Simulation summary

## MnCa2O3 (Immm), fixed Ca2CuO3 cell
CHGNet 0.3.0 (machine-learned potential) results
remark: without LO-TO splitting
highest phonon wavenumber at q = 0 (without LO–TO splitting): 618 cm-1

## BiNa2IO6 (Fm-3m)
PBEsol results
remark: without LO-TO splitting
highest phonon wavenumber at q = 0 (without LO–TO splitting): 707 cm-1